Computed values

1. Li(NH3)Br in P21: optB86b-vdW atomic volume 13.3 Å³/atom
2. (POCl3)(P4O9) in R3m: r2SCAN+D4 atomic volume 17.6 Å³/atom